First-principles data

HISS predicts that V_O near the a-SiO2/a-InGaZnO4 interface, model 2 (3.0 Å from interface 2 in a-SiO2, coordinated by 2 Si) (remark: one site in one model; shallow levels aren't counted; a nearby site is lower; a lower state of another sort isn't counted) has an equilibrium trap charge state with EF at Ev of a-InGaZnO4 of 2 e and a q at EF = E_CBM of amorphous InGaZnO4 of 0.00 e.
HISS predicts that interstitial O near the interface of amorphous Al2O3 on amorphous InGaZnO4 (5.3 Å into the amorphous InGaZnO4 from interface 2, bonded to 1 Ga + 1 O + 1 Zn at charge +2, bonded to 1 Ga + 2 In at charge -2) (remark: one site in one model; shallow levels aren't counted; the defect moves or rebonds away from this site; its depth differs with its charge) has an equilibrium trap charge state with EF at Ev of a-InGaZnO4 of 2 e and a q at EF = E_CBM of amorphous InGaZnO4 of -2 e.